SnGe2SiO8 (C2/m), +0.5% biaxial strain in the (001) plane by PBEsol+D3 → theoretical E<sub>gap</sub> 1.6 eV
SnSiO<sub>4</sub> (R-3m, #166) by PW91 → theoretical E<sub>gap</sub> 1.7 eV
HfLu (P-6m2, #187) by revPBE → theoretical E<sub>gap</sub> 0.0 eV
AgTaO3 (R-3c), +1.5% uniaxial strain along [1-100] by DFT-PBEsol → theoretical E<sub>gap</sub> 1.7 eV